DFT results

HSE06 ΔSCF on r2SCAN+rVV10 geometries run on dehydrated amorphous SiO2 surface exposing strained silicon atoms and bearing 1.4 free OH groups per square nanometer, O atom (bonded to C, and to Si of the surface) of intact adsorbed butanal, surface concentration Γ = 0.69 nm⁻² (remark: its lab check passed, but had no case like this; one small patch, and a learned potential made the glass; the surface is metastable, as it has a lower form; at best metastable, as a reacted form is lower; less sure, as electrons probably drifted into a level that the hole pulls down) finished: BE(O 1s) relative to E_vac of the surface prior to adsorption (single-line experimental calibration) = 540.64 eV, ΔBE(O 1s) vs. the substrate peak = 2.48 eV